Calculated properties

Formula, System, Theory, Remark, "Monolayer height, measured from the uncoated surface's highest atom to the molecules' highest atom with H omitted [Å]"
clean Cu(100), "ordered monolayer of the thiol C11H22S (R-SH → RS* + ½ H2, R = undec-10-enyl), 3.94 molecules per nm², 1 per cell", rev-vdW-DF2, this kind of calculation missed its lab check; without the metal adatoms that real thiolates bind, 11.2
bare Co(0001), "ordered monolayer of the phosphonic acid C18H39O3P (R-PO(OH)2 → RPO3* + H2, R = octadecyl), 4.76 molecules per nm², 1 per cell", rev-vdW-DF2, this kind of calculation missed its lab check, 21.4
clean Ir(111), "ordered monolayer of the phosphonic acid C6H2F5O3P (R-PO(OH)2 → RPO3H* + ½ H2, R = pentafluorophenyl), 3.93 molecules per nm², 2 per cell", rev-vdW-DF2, this kind of calculation missed its lab check, 8.6
bare Pt(111), "ordered monolayer of the phosphonic acid C10H6F17O3P (R-PO(OH)2 → RPO3H* + ½ H2, R = 1H,1H,2H,2H-perfluorodecyl), 2.5 molecules per nm², 1 per cell", rev-vdW-DF2, this kind of calculation missed its lab check, 11.8
pristine RuAl(110), "ordered monolayer of the alcohol C12H26O (R-OH → RO* + ½ H2, R = dodecyl), 5.32 molecules per nm², 2 per cell", rev-vdW-DF2, this kind of calculation missed its lab check; r2SCAN+rVV10's magnetism here may be an artefact, 15.3
"bare tetragonal SrTiO3(001), TiO2-ended", "ordered monolayer of the sulfonic acid C6H6O3S (R-SO3H → RSO3* + H*, R = phenyl, H* on a surface anion), 4.95 molecules per nm², 3 per cell", rev-vdW-DF2, this kind of calculation missed its lab check, 7.1
bare Rh(111), "ordered monolayer of the carboxylic acid C13H23F3O2 (R-COOH → RCOO* + ½ H2, R = 12,12,12-trifluorododecyl), 4.02 molecules per nm², 1 per cell", rev-vdW-DF2, this kind of calculation missed its lab check, 15.1
bare α-Al2O3(1-102) slab, "ordered monolayer of the alcohol C10H5F17O (R-OH → RO* + H*, R = 1H,1H,2H,2H-perfluorodecyl, H* on a surface anion), 2.74 molecules per nm², 2 per cell", rev-vdW-DF2, this kind of calculation missed its lab check, 10.7